DFT results

Within revTPSS, LaCN2Cl in P21/m, no. 11 (-2.4% (001) biaxial strain) is found to have a conduction-band effective mass of 1.45 m_0. Within optB88-vdW, Sr3Sc2O6 in I4/mmm, no. 139 ([100]–[001] shear strain: +4.5%) is found to have a conduction-band effective mass of 1.37 m_0. Within LDA, C6H14S5 in C2, no. 5 (under an applied pressure of 3 GPa) is found to have a conduction-band effective mass of 0.98 m_0. Within vdW-DF-C09, SrPb3Po4 in Pm-3m, no. 221 is found to have a conduction-band effective mass of 0.08 m_0. Within PBEsol, Fr2HfCl6 in P-3m1, no. 164 is found to have a conduction-band effective mass of 1.96 m_0. Within LDA, C5H10N10O2 in P-1, no. 2 (under an applied pressure of 0.5 GPa) (remark: doubtful) is found to have a conduction-band effective mass of 5.90 m_0. Within r²SCAN+D3(BJ)-ATM, C13H10N4O5 in C2, no. 5 (under an applied pressure of 1.5 GPa) (remark: doubtful) is found to have a conduction-band effective mass of 3.05 m_0. Within PBEsol, Li3MoO3Br3 in R3, no. 146 is found to have a conduction-band effective mass of 1.92 m_0. Within LDA, Mg5ZnSSe5 in R3 is found to have a conduction-band effective mass of 0.18 m_0. Within rVV10, C10H8N2O2Te in P-1 (remark: doubtful) is found to have a conduction-band effective mass of 3.56 m_0. AgAlS2 in Pna21, no. 33 (+3% [001] uniaxial strain) was studied in PBEsol, where its conduction-band effective mass equals 0.21 m_0. Within PBEsol, Ca2Pb2SbPAs2 in P1, no. 1 (remark: doubtful: the gap is so narrow that the bands may be inverted) is found to have a conduction-band effective mass of 0.68 m_0.